At the GGA-PBEsol level, TaWNb (space group No. 38) shows a bulk resistivity at room temperature of 10.0 μΩ-cm. According to PET-OMat-S (machine-learned potential), Pd2In3 (space group P-3m1) (-2% uniaxial strain along [11-20]) has an E_strain of 1.970 meV per atom and a tension-positive uniaxial stress of -1.476 GPa. According to EAM (force field), Ti4FeNi (space group P4/mmm) has a minimum optical phonon frequency ω_min at the Γ point (imaginary modes negative) of 122.7 cm-1. At the GGA-PBEsol level, Pd4Cu (space group No. 139) (remark: without LO-TO splitting) shows an ω_max(Γ) of 237 cm-1. According to r2SCAN+SOC, AuCuGa2Te4 (space group I-42m) has a cell volume per atom of 28.7 Å3/atom. According to GGA-PBEsol, ScTe2 (space group P-1) has a cell volume per atom of 28.6 Å3/atom. At the r2SCAN+SOC level, ZrRu2Zn (space group P4/mmm) shows an electronic DOS in a window of about ±0.2 eV centered on the Fermi energy of 1.054 states/eV per atom and a ⟨v_F⟩ of 3.109 10⁵ m/s. According to r2SCAN+rVV10, Zn2SbBr (space group No. 122) (remark: doubtful) has an orientationally averaged effective hole mass (harmonic average) of 0.705 m₀.